Q: What does PBEsol give for CuCr5Se8 [F-43m, cubic] (-2.4% (001) biaxial strain)?
A: The cell volume per atom is 19 Å³/atom.

Q: What does r2SCAN give for Ga8Si3GeO4 [C2] (+1.5% biaxial strain in the (100) plane)?
A: The cell volume per atom is 17 Å³/atom.